In experiments on Fe (Im-3m), the saturation moment per atom is 2.22 μB (bulk). bcc Fe [Im$\bar{3}$m, no. 229] was studied in LDA, where its magnetic moment equals 2.05 μB per atom.
An isolated sheet of TaWSe$_{4}$ (in-plane ε$_{xx}$ = ε$_{yy}$ = +1.5%) was studied in LDA, where its work function equals 5.61 eV.